DFT results

Crystal; Symmetry; Theory; Formation energy referenced to the P-6m2 phases of MoN and VN [meV/atom]
VMoN2; Pmm2; PET-OMAD-S (machine-learned potential); -36.55